DFT results

At the DFT (PBEsol) level, the (100) facet of tetragonal TaZn8 (space group I4/mmm) (t_film = 8.2 Å) shows a surface energy per unit area of 1.06 J/m².
At the DFT (r2SCAN) level, the (110) facet of tetragonal MnNi2Sc3 (space group P4/mmm) (t_film = 4.4 Å) shows a WF of 3.27 eV.